According to HISS, a missing In atom near the Al2O3/InP(001) interface, In-terminated on the InP side (3.5 Å into the InP from interface 1, the upper cation-terminated (001) face of InP against Al2O3, at a site bonded to 4 P, Fermi level at the VBM of InP, against tetragonal In) (remark: one site in one model; the defect moves or rebonds away from this site; a hybrid's energy for a metal is a doubtful reference; not checked against measurements) has a ΔEf, charge state +1 of 1.45 eV and a ΔEf, charge state 0 of 2.89 eV.
At the r²SCAN level, interstitially incorporated C close to where the SiO2 film meets the 4H-SiC(1-100) substrate (6.2 Å into the 4H-SiC from interface 2, bonded to 1 C + 2 Si at charge +2, bonded to 4 Si at charge -2, Fermi level at the VBM of 4H-SiC, against graphite) (remark: one site in one model; its depth differs with its charge; not checked against measurements) shows a ΔEf, charge state -1 of 8.28 eV.
At the r²SCAN+rVV10//rev-vdW-DF2 level, adsorbed HCOO on Me-amd-precovered (2.4 nm⁻²) Ru(10-15) (1.69 nm² cell, Me-amd: N,N'-dimethylacetamidinate) (remark: the same calculation in rev-vdW-DF2 missed its lab check on clean surfaces) shows an energy of formation from H2O(g), CH4(g) and H2(g) of 0.65 eV.
According to RPBE//rev-vdW-DF2, CH2CHCC adsorbed on the Rh (100) facet (remark: the same calculation in rev-vdW-DF2 missed its lab check) has an E_f (vs. CH4(g), H2(g)) of 4.95 eV.
According to HISS, interstitial H near the interface of amorphous SiO2 on β-Ga2O3(010) (5.3 Å into the β-Ga2O3 from interface 2, bonded to 1 O at charge +1, bonded to 1 O at charge -1, Fermi level at the VBM of β-Ga2O3, against H2 molecules) (remark: one site in one model; not checked against measurements) has a ΔEf, charge state +1 of -3.69 eV.
According to RPBE//rev-vdW-DF2, atomic H adsorbed on Si-terminated IrSi(011) (axes b < a < c) precovered with 19.1 Ir per nm² (1.57 nm² cell) (remark: the same calculation in rev-vdW-DF2 missed its lab check on clean surfaces) has an E_form (ref. H2(g)) of -0.60 eV and a change in adsorption energy relative to the clean surface (positive = weaker binding) of -0.37 eV.
According to rev-vdW-DF2, SiFCH3 adsorbed on Si-terminated HfSi(210) (axes b < c < a) (remark: this method missed its lab check) has a formation energy (gas-phase reference states: CH4, SiH4, HF, H2) of -1.64 eV.
At the HISS level, interstitial oxygen near the interface between amorphous HfO2 and the underlying amorphous In2O3 (1.4 Å into the amorphous In2O3 layer from interface #1, charge-+2 geometry bonded to 2 In + 1 O, charge--2 geometry bonded to 4 In, EF at a-In2O3 VBM, against the O2 molecule) (remark: one site in one model; not converged with the cell's size; not checked against measurements) shows a ΔEf, charge state -1 of 3.51 eV and a ΔEf, charge state -2 of 5.14 eV.
At the RPBE//rev-vdW-DF2 level, HfCp2 adsorbed on Hf/N-terminated HfN(100) (remark: the same calculation in rev-vdW-DF2 missed its lab check) shows a formation energy relative to Hf(s), CH4(g) and H2(g) of 12.05 eV.
According to HSE, one F atom replacing one O atom in amorphous Ga-Zn oxide (Ga:Zn atomic ratio 2:1) (6-site mean, cations around the defect anion: 1 Ga and 1 Zn, EC − EF = 0, ref. ½F2 and ½O2) (remark: a learned potential made the glass; not checked against measurements) has a ΔEf (charge +1) of -0.35 eV.
According to HISS, interstitial oxygen near the interface between amorphous La2O3 and the underlying amorphous SiO2 (4.4 Å into the amorphous La2O3 from interface 1, bonded to 2 La + 1 Si at charge +2, bonded to 2 La + 1 Si at charge -2, Fermi level at the VBM of amorphous La2O3, against O2 molecules) (remark: one site in one model; includes a wider rearrangement of the stack; the defect moves or rebonds away from this site; its depth differs with its charge; not checked against measurements) has a ΔEf, charge state -2 of 4.20 eV.
At the r²SCAN+rVV10//rev-vdW-DF2 level, adsorbed CH2CH on Al-terminated Ni2Al3(10-11) (remark: the same calculation in rev-vdW-DF2 missed its lab check) shows an E_f (vs. CH4(g), H2(g)) of 1.61 eV.
At the HISS level, F interstitial in 2:1:3 (In:Ga:Zn) amorphous In-Ga-Zn oxide (site where it relaxes to a fluoride ion in charge state -1, F coordinated to two Zn atoms at 2.06 and 2.06 Å, EF at the CBM, relative to ½F2) (remark: a learned potential made the glass; not checked against measurements; one site in one model; includes a lasting rearrangement of the glass) shows a ΔEf (charge -1) of -3.70 eV.
At the HISS level, interstitial-type O defect near the interface of an orthorhombic Hf0.5Zr0.5O2(100) layer on non-crystalline SiO2 (1.6 Å into the orthorhombic Hf0.5Zr0.5O2 from interface 2, bonded to 2 Hf + 1 O + 1 Zr at charge +2, bonded to 1 Hf + 2 Zr at charge -2, Fermi level at the VBM of orthorhombic Hf0.5Zr0.5O2, against O2 molecules) (remark: one site in one model; not checked against measurements) shows a ΔEf, charge state +1 of -0.56 eV and a ΔEf, charge state 0 of 0.92 eV.
According to r²SCAN, O_i in a-In-Ga-O (In:Ga = 3:1) (at a site where it rests at charge 0 as a peroxide ion, with O bonded to In at 2.16 Å, In at 2.25 Å, In at 2.45 Å, and O bonded to Ga at 2.01 Å, In at 2.10 Å, Fermi level at the conduction band minimum, against ½O2) (remark: a learned potential made the glass; not checked against measurements, and a related check on crystals missed; one site in one model) has a ΔEf (charge -2) of -0.54 eV.
According to optB88-vdW//rev-vdW-DF2, CoH(PF3)3 adsorbed on Co/Si-terminated CoSi2(110) (remark: the same calculation in rev-vdW-DF2 missed its lab check) has an E_f (vs. Co(s), HF(g), PH3(g), H2(g)) of -8.14 eV.